Simulation summary

Calculations on trigonal BeZnS₂ (space group P3m1) (+3% [0001] uniaxial strain) with DFT (PBEsol) yield an average Poisson strain of -0.629 %.
Calculations on trigonal AlBP₂ (space group P3m1) (+3% [11̄00] uniaxial strain) with DFT (PBEsol) yield an average Poisson strain of -0.482 %.